Computed values

HISS predicts that the Sr–vacancy complex (Sr_Hf–V_O) in monoclinic HfO₂ in P2₁/c, monoclinic (O site, CN = 3 (Hf), d_avg = 2.08 Å, M = 1 μB (q = -1), 0 μB (q = -2)) (remark: the host also self-traps holes; such values missed their lab check) has a 0 K emission peak width (FWHM) for capture of a VBM hole by the -2 charge state of 0.50 eV.

r²SCAN on r²SCAN+rVV10 geometries gives a surface O atom (bonded to H and Si, and to Ru of the adsorbate; donating an H bond to O; 1.6 Å below the adsorbate-free surface's top heavy atom) beside the adsorbed product of the step O-H* + O-Ru(EtCp)* → (O)2Ru* + EtCpH (earlier: Ru(EtCp)(dmpd) binds at O-H and loses dmpd as Hdmpd; dmpd = 2,4-dimethylpentadienyl) on amorphous SiO2 with 4.1 OH per nm² (coverage 0.69 per nm²) (remark: one small patch, and a learned potential made the glass; the surface is metastable, as it has a lower form; the product may have lower forms) an O Bader charge (ground state) of -1.42 e and a Q_Bader of O (final state, incl. core-hole charge) of -0.88 e.

HSE06-D3(BJ)//r²SCAN+rVV10 gives the etch step (*Si)2SiF2 + Br2(g) → (*Si)SiBrF2 + *SiBr (Br2 breaking the Si-Si back bond; once the site has reacted with 1 F2) on F-terminated Si(100)-(2×1) (one F per dimer atom) (A_cell = 1.18 nm²) (remark: r2SCAN+rVV10 missed its lab check on barriers; a lower path may exist) an activation energy from the adsorbed state of 0.85 eV, an E(TS) − E(separated reactants) of 0.57 eV, a reverse barrier height of 2.01 eV and an overall activation barrier ΔE‡ (largest uphill difference between any state and a subsequent one) of 0.85 eV.

a collision-limit estimate on CCSD(T)//PBE0-D3(BJ) gives the gas-phase reaction IrBr3 → IrBr2 + Br (remark: not checked against measurements; a ground state's spin is unsure; spin-orbit coupling is treated only roughly; the program warned about an electronic state) a log10(k∞,max/s⁻¹) at 200 °C of -6.5, a log10(k∞,max/s⁻¹) at 300 °C of -2.7 and a log10(k∞,max/s⁻¹) at 400 °C of -0.1.

r²SCAN on HSE06 geometries gives the Sc–Zr complex (Sc_Al–Zr_Al) in AlN (charge 0, spin 1/2, about C1 symmetry, nucleus: Al with 4 N at 1.88 to 1.89 Å, 5.31 Å from the atom with the most spin) (remark: the isotropic part lacks core polarization) an isotropic component of the aluminum-27 hyperfine interaction of 16.4 MHz and an axial part b of the aluminum-27 hyperfine interaction (A∥ = A_iso + 2b) of 0.79 MHz.

DD-PBE0 on HSE06 geometries gives the S–Ti complex (S_C–Ti_Si) in 4H-SiC in P6₃mc, hexagonal (4H polytype, charge +1, spin 1/2, on the quasi-cubic site of C and the quasi-cubic site of Si, about Cs symmetry, nucleus: C with 3 Si at 1.83 to 1.87 Å and 1 Ti at 1.97 Å, 1.97 Å from the atom with the most spin) (remark: not fully relaxed) an A_iso(¹³C) of -8.29 MHz, a ¹³C anisotropic hyperfine parameter b (A∥ = a + 2b) of 0.72 MHz and an integrated spin magnetization in the atom's Voronoi volume of -0.009 electrons.

DFT (r2SCAN) predicts that an O atom (bonded to 1 Ga and 2 Zn; 3.66 Å from the defect) at an O vacancy (charge 0; the missing O was bonded to 3 Ga; nearest metals Ga at 1.5 Å, Ga at 1.9 Å, Ga at 2.1 Å, Zn at 3.2 Å and Zn at 3.6 Å) in amorphous Ga-Zn mixed oxide with a molar Ga-to-Zn ratio of 1:1 (remark: such values missed their lab check; a learned potential made the glass; includes a lasting rearrangement of the glass) has a C_Q(¹⁷O) of 4.75 MHz and an electric-field-gradient (EFG) asymmetry η of 0.47.

transition-state theory on rev-vdW-DF2//r²SCAN+rVV10 gives the ligand transfer F* + CH3OH → OCH3* + HF, which hands OCH3 to a top Ga atom (originally bonded to 3 F and 2 O) on fluorinated β-Ga₂O₃ (010) surface with an F coverage of 11.6 nm⁻² (1.37 nm² slab cell) (remark: r2SCAN+rVV10 missed its lab check on barriers; the products lie above the transition state; the surface is metastable, as it has a lower form) a base-10 logarithm of the forward rate constant in s⁻¹ at 150 °C, with the adsorbed state as the initial state of 0.8, a base-10 logarithm of the forward rate constant in s⁻¹ at 250 °C, with the adsorbed state as the initial state of 3.3 and a base-10 logarithm of the forward rate constant in s⁻¹ at 350 °C, with the adsorbed state as the initial state of 4.9.

r²SCAN on HSE06 geometries predicts that the F–Mg complex (F_O–Mg_Al) in α-Al₂O₃ in R-3c, rhombohedral (charge +1, spin 1/2, about C1 symmetry, nucleus: Al with 6 O at 1.83 to 1.98 Å, 1.88 Å from the atom with the most spin) (remark: HSE06, which gave the structure, may spread the hole too far) has an e²qQ/h of ²⁷Al of -2.02 MHz and an integrated spin magnetization in the atom's Voronoi volume of -0.007 electrons.

r²SCAN with a full core hole gives an O atom (of a hydroxyl; neighbours In at 2.13 Å (which has 6 O), In at 2.24 Å (6 O); H at 0.975 Å; 0.98 Å from the defect) at interstitial H (charge +1; as a hydroxyl; nearest metals In at 2.6 Å, In at 2.6 Å, In at 2.8 Å, Zn at 2.9 Å and Zn at 3.1 Å) in amorphous In-Zn oxide (In:Zn = 1:1) (1 eV broadening, energy scale calibrated to ZnO's measured peak) (remark: not checked against measurements; a learned potential made the glass) an O K-edge XAS cross section at the maximum of the sole peak of 1.26 Mb.

harmonic transition-state theory on optB88-vdW//rev-vdW-DF2 gives the reaction CH3N(CH3)CH2CH2* → N(CH3)2* + C2H4* on Al-terminated Ni2Al3(10-11) (remark: the same calculation in rev-vdW-DF2 missed its lab check on barriers) a log₁₀ of the forward rate constant kf (s⁻¹) at 200 °C of 3.0, a log₁₀ of the forward rate constant kf (s⁻¹) at 300 °C of 5.1, a log₁₀ of the forward rate constant kf (s⁻¹) at 400 °C of 6.6 and a log10 kb (s⁻¹ per site, unit coverages) at 300 °C of -4.5.

ωB97M-V//ωB97X-D3(BJ) gives gaseous Co(C2Me2)(CO)2(NO) (name: (2-butyne)dicarbonyl(nitrosyl)cobalt) (remark: not checked against measurements; the double hybrid and the other functionals disagree; spin-contaminated) an EA_v of 0.11 eV and an E(neutral) − E(anion) at the anion's equilibrium geometry of 1.45 eV.

harmonic transition-state theory on RPBE//rev-vdW-DF2 gives the reaction Ir(C2H4)2(Cp)* → Ir(cyclo[CCHCHCHCH])(C2H4)2* + H* on Ir(111) precovered with 5.6 CO per nm² (1.61 nm² cell) (remark: any barrier to entering the layer is left out; may be too fast, as any rise to the separated fragments isn't counted) a log10 γ (reaction probability per gas-phase collision with the surface, no blocking by the layer, 300 °C) of -17.1.

DFT (r2SCAN) predicts that a Ga atom (bonded to 4 O; 3.95 Å from the defect) at an O vacancy with two H 3.6 and 3.9 Å away (charge +2; as one H on metal and a hydroxyl; the missing O was bonded to 1 In and 3 Zn; the metals nearest to the vacant site are Zn at 1.7 Å, Zn at 2.2 Å, Zn at 2.2 Å, In at 2.5 Å and Zn at 3.0 Å) in amorphous multicomponent oxide with In, Ga and Zn cations in a mole ratio of 2:1:3 (remark: not checked against measurements; a learned potential made the glass; without the cell's charged background, about 0.2 eV higher per unit of positive charge; with the core hole its sign may differ) has an initial-state Ga 1s binding energy relative to the average for gallium in the defect-free film of 0.30 eV and a change in the atom's initial-state Ga 1s binding energy on introducing the defect of -0.03 eV.

r²SCAN+rVV10 on rescaled rev-vdW-DF2 geometries gives I-doped ferromagnetic Ni(100) (one Ni site substituted, 5.2 Å below the surface) (remark: the same calculation in rev-vdW-DF2 missed its lab check on pure metals) a substitution energy with I referenced to HI(g) − ½ H₂(g) and Ni to ferromagnetic bulk Ni of 2.62 eV.

DFT (r2SCAN) gives an O atom (bonded to 2 In and 1 Ga; 3.29 Å from the defect) at an O vacancy holding one H (charge -1; as H on metal; the missing O was bonded to 1 In and 3 Zn; nearest metals Zn at 1.7 Å, Zn at 1.9 Å, Zn at 2.0 Å, In at 2.4 Å and Zn at 3.6 Å) in amorphous multicomponent oxide with In, Ga and Zn cations in a mole ratio of 1:1:4 (remark: not checked against measurements; a learned potential made the glass; it may ionize in a larger cell; metals trap two of the electrons, and in HSE06 such forms are almost never as stable as charge +1; includes a lasting rearrangement of the glass; without the cell's charged background, about 0.2 eV higher per unit of positive charge; with the core hole its sign may differ) an initial-state O 1s binding energy relative to the average for oxygen in the defect-free film of -0.18 eV and a change in the atom's initial-state O 1s binding energy on introducing the defect of 0.23 eV.

DFT (PBEsol) gives a single Ti adatom on diamond(111) with one H on each top C atom (remark: the same calculation in r2SCAN+rVV10 missed its lab check on barriers; a barrier under about 0.01 eV isn't resolved) an adatom migration barrier for hopping in the most favourable direction of 0.002 eV.

rev-vdW-DF2 gives Rh(C2H4)2Cp adsorbed on Rh(111) precovered with 7.6 CO per nm² (slab cell with a surface area of 1.57 nm²) a net Bader charge of the adsorbate of 0.54 e, an adsorbate-induced work function change of -1.45 eV and a harmonic ν_max of the adsorbate of 3134 cm⁻¹.

ωB97M-V/C-PCM//B3LYP-D4 gives Si-Si oxidation in SiH₂F-SiH₃ (Si cluster model) by aqueous H₂O₂ + HF (concerted oxidation pathway, 3 extra explicit waters, 1 mol L⁻¹ pre-associated etchant) (remark: this method missed its lab check; the change with temperature is unreliable) a log10 k (Eyring, per bond, k in s⁻¹, 80 °C, 1 M preassociated etchant) of -1.0.

DD-PBE0 on HSE06 geometries gives the Al–F complex (Al_Ti–F_O) in rutile (TiO₂) (charge +1, spin 1/2, about C1 symmetry, nucleus: Al with 5 O at 1.85 to 1.94 Å and 1 F at 1.92 Å, part of the defect, 1.94 Å from the atom with the most spin) an integrated spin magnetization in the atom's Voronoi volume of -0.006 electrons.

r²SCAN+rVV10 predicts that one Ne atom in GeS₂ in the amorphous state (at the TS, bottleneck of one cell, d(center–nearest atom) = 2.69 Å in the unperturbed host, guest–host d_min = 2.78 Å for Ne···S) (remark: a learned potential made the glass; the top is approximate, as no saddle converged) has a harmonic vibrational frequency of the guest's highest mode with the glass atoms frozen of 180 cm⁻¹ and a 2nd largest harmonic wavenumber of the guest species with the host immobilized of 130 cm⁻¹.

PBEsol on HSE06 geometries gives Mn replacing Mg (Mn_Mg) in MgO (charge 0, spin 5/2, about Oh symmetry, nucleus: Mn with 6 O at 2.16 Å, part of the defect and with the most spin) (remark: transition-metal guests' couplings missed their lab check; the orbital term is left out, and may be large) an isotropic ⁵⁵Mn HFC a_iso of -131 MHz and an axial hyperfine constant b(⁵⁵Mn) (A∥ = A_iso + 2b) of 0.00 MHz.

hybrid DFT (HSE06) gives H_i point defect near the interface of a-Al₂O₃ on a-Si₃N₄ (2.3 Å from interface 2 in a-Si₃N₄, bonded to 1 N for q = +1 and to 1 Al + 1 Si for q = -1, EF at the VBM of a-Si₃N₄, relative to H₂ molecules) (remark: one site in one model; the H stays a proton, with its electrons on the stack's own atoms; not checked against measurements) a formation energy (q = 0) of 1.81 eV.

r²SCAN+rVV10//rev-vdW-DF2 gives the reaction SiH3N(CH3)2* → N(CH3)2* + SiH3* on Si-terminated MnP-type RhSi(011) (axes b < a < c) precovered with 3.8 PF3 per nm² (slab cell with a surface area of 1.58 nm²) (remark: the same calculation in rev-vdW-DF2 missed its lab check on clean surfaces' barriers; the layer rearranges into a higher form than its reference, and a lower one may exist; an adsorbed state may be short-lived; it may split as it lands; the barrier may be far too high, as the path may not begin at the reactant's lowest pose; only an estimate, as no saddle converged) an activation energy from the adsorbed reactant of 0.34 eV.

r²SCAN + Landauer transport gives substitutional Ru (on Si) at the (113) twin interface in Strukturbericht C54 TiSi₂ (solute loading 1.4 atoms nm⁻², a the shortest axis, c the longest) (remark: this method missed its lab check on pure metals' clean boundaries; the solute changed the boundary's structure; may not be converged) a ΔRA relative to the clean boundary of 0.24 fΩ m², an AR of 1.92 fΩ m², an average probability of electron reflection of 53.5 % and a conductance per area from the Landauer formula of 0.2793 ×10¹⁵ S/m².

rev-vdW-DF2//r²SCAN+rVV10 predicts that the reaction Ti(OiPr)4 → Ti(OiPr)3* + OiPr* (dissociative adsorption) on bare monoclinic ZrO₂(-111) (A_cell = 1.33 nm²) (remark: not checked against measurements) has a reactant adsorption energy (negative if bound) of -3.33 eV, a reaction energy ΔE (separated reactants → product) of -3.20 eV and a ΔE_rxn relative to the separated reactants, best site found of -3.27 eV.

r²SCAN on HSE06 geometries gives the F–Ti complex (F_O–Ti_Hf) in HfZrO₄ in Pc, monoclinic (polar orthorhombic polymorph, (001) planes occupied alternately by hafnium and zirconium, net charge +2, electron spin 1/2, at the oxygen position averaging 2.11 Å from 1 Hf and 2 Zr, symmetry close to C1) a total net spin on fluorine atoms of 0.00 electrons, a total net spin on hafnium atoms of -0.01 electrons, a total net spin on oxygen atoms of 1.05 electrons, a total net spin on titanium atoms of -0.03 electrons and a total net spin on zirconium atoms of -0.01 electrons.

HSE06 + transition-state theory with r²SCAN prefactors gives interstitial hydrogen in amorphous InGaZnO₄ (number of atoms: 168, sample index: 7) (remark: a learned potential made the glass; the activation energy is too high, to judge by measurements) an Ea(D) of the defect (q = +1, 100–400 °C) of 1.03 eV and a log10 D0 (cm²/s), q = +1, 100–400 °C of -2.2.

PBE0-D3(BJ)//ωB97X-D3(BJ) predicts that the gas-phase ligand-exchange reaction PtHCl(CO)₂ + BH₃ → PtH₂(CO)₂ + BH₂Cl (remark: not checked against measurements) has a heat of reaction ΔH at 298 K of -59.3 kJ/mol.

rev-vdW-DF2 gives H₂* on Ru(10-15) bearing 2.4 pre-adsorbed N,N′-dimethylacetamidinate (Me-amd) ligands per nm² (1.69 nm² cell, Me-amd: N,N'-dimethylacetamidinate) (remark: an adsorbed state may be short-lived; it may split as it lands) a net Bader charge of the adsorbate of -0.10 e, an adsorbate-induced work function change of -0.02 eV and a harmonic ν_max of the adsorbate of 1991 cm⁻¹.

LC-ωPBE-D3(BJ)/SMD//B3LYP-D4 gives the aqueous cleavage of the Si-N bond of Si(SiH3)3-NHSiH3 (a cluster model of silicon-rich nitride) by acid hydrolysis with H3O⁺ (with 3 extra explicit water molecules and 1 M etchant, via an associative route) (remark: this method missed its lab check; in ωB97M-V/SMD it lies below a neighboring minimum, so is no barrier from that side) a free-energy change from the separated reactants to the second transition state (Si–N bond scission accompanied by hydrogen transfer) at 25 °C of 29.6 kJ/mol.

LAK on r²SCAN geometries gives a Ga atom (bonded to 6 O; 3.67 Å from the defect) at interstitial H (charge -1; as H on metal; nearest metals Ga at 1.5 Å, Ga at 2.7 Å, Ga at 2.8 Å, Ga at 2.9 Å and Ga at 3.1 Å) in amorphous In-Ga mixed oxide with a molar In-to-Ga ratio of 1:5 (remark: such values missed their lab check; a learned potential made the glass; usually not the lowest form at this charge; the sign means little, as η is near 1) a ⁷¹Ga quadrupolar coupling constant C_Q of 16.0 MHz.